Computed values

When the reaction O-H* + Ti(OMe)4 → O-Ti(OMe)3* + MeOH (first ligand exchange) on SiO2(101) (α-cristobalite, 4.9 single silanols/nm²) (in-plane supercell area of 1.63 nm²) is calculated with r2SCAN+rVV10, the TS bond length of the new H-O bond is 1.34 Å, the TS bond length of the new Ti-O bond is 2.24 Å, the saddle-point distance R(O···H) of the bond broken in the reaction is 1.11 Å and the saddle-point distance R(Ti···O) of the bond broken in the reaction is 2.11 Å.
When the reaction OH* + H2O2 → OOH* + H2O (surface group's replacement) on hydroxylated hexagonal La2O3(0001) (10.0 OH nm⁻²) (A = 1.20 nm² per surface cell) is calculated with r2SCAN+rVV10, the d(H–O) at the TS (bond formed) is 1.17 Å, the d(La–O) at the TS (bond formed) is 2.71 Å, the transition-state interatomic distance of the O–H bond broken in the reaction is 1.25 Å, the TS bond length of the shorter of the two La–O bonds that are cleaved is 2.57 Å, the R(La-O) in the transition-state geometry, longer of the two bonds broken is 2.83 Å and the lower bound on the size of the imaginary frequency along the reaction coordinate at the TS is 104 cm-1.
When the reaction O-H* + O-Mg(OH)* → (O)2Mg* + H2O (condensation; following O-H* + MgCp2 → O-Mg(C5H5)* + CpH and then O-Mg(C5H5)* + H2O → O-Mg(OH)* + CpH; the grafted Mg is bonded to one O and two OH of the surface) on hydroxylated α-Al2O3(0001), with 15.3 bridging OH per nm² (1.37 nm² cell) is calculated with r2SCAN+rVV10, the TS bond length of the new H-O bond is 1.14 Å, the saddle-point distance R(O···H) of the bond broken in the reaction is 1.33 Å, the saddle-point distance R(Mg···O) of the bond broken in the reaction is 2.02 Å and the lower limit for the imaginary reaction-coordinate frequency of the activated complex is 377 cm-1.
When the reaction O-H* + O-Mg(OH)* → (O)2Mg* + H2O (condensation; following O-H* + MgCp2 → O-Mg(C5H5)* + CpH and then O-Mg(C5H5)* + H2O → O-Mg(OH)* + CpH; the grafted Mg is bonded to two O and one OH of the surface) on hydroxylated monoclinic HfO2(-111), with 2.3 terminal OH and 2.3 bridging OH per nm² (in-plane supercell area of 1.31 nm²) is calculated with r2SCAN+rVV10, the TS bond length of the new H-O bond is 1.15 Å, the saddle-point distance R(O···H) of the bond broken in the reaction is 1.31 Å, the saddle-point distance R(Hf···O) of the bond broken in the reaction is 5.42 Å, the saddle-point distance R(Mg···O) of the bond broken in the reaction is 1.97 Å and the lower limit for the imaginary reaction-coordinate frequency of the activated complex is 595 cm-1.
We ran r2SCAN+rVV10 on the reaction OH* + H2S → SH* + H2O (surface group's replacement) on hydroxylated β-Ga2O3(010) with a terminal-OH coverage of 5.8 per nm² and a bridging-OH coverage of 5.8 per nm² (A = 1.37 nm² per surface cell) and found that its d(H–O) at the TS (bond formed) is 1.34 Å, its d(Ga–S) at the TS (bond formed) is 2.58 Å, its transition-state interatomic distance of the S–H bond broken in the reaction is 1.55 Å, its transition-state interatomic distance of the Ga–O bond broken in the reaction is 2.01 Å and its lower bound on the size of the imaginary frequency along the reaction coordinate at the TS is 731 cm-1.